Computed values

hexagonal boron nitride, +0.5% uniaxial strain along [1-100] by r2SCAN+rVV10 (remark: doubtful) → orientationally averaged effective hole mass (harmonic average) 1.008 m_e
C2H6Cl5TaSe (space group Cmc21) by r2SCAN+D3(BJ) → orientationally averaged effective hole mass (harmonic average) 4.197 m_e